Calculated properties

Formula  Case  Method  Remark  Result
surface reaction MoCl2_ads → MoCl_ads + Cl_ads on Mo(110) with 7.1 × 10¹⁴ cm⁻² of preadsorbed Cl  slab area 1.12 × 10⁻¹⁴ cm² per cell  optB88-vdW//rev-vdW-DF2  the same calculation in rev-vdW-DF2 missed its lab check on clean surfaces' barriers; the layer rearranges into a higher form than its reference, and a lower one may exist; the saddle has no imaginary mode on a rigid slab  activation barrier from the adsorbed reactant 0.60 eV; reverse activation barrier from the separately adsorbed products 0.52 eV
ring opening of adsorbed cyclo[C(CHC)CCHCHCCH(O)] to CCHCHCC(CHC)CHO* on Ru(10-15)  -  RPBE//rev-vdW-DF2  -  activation barrier from the adsorbed reactant 0.78 eV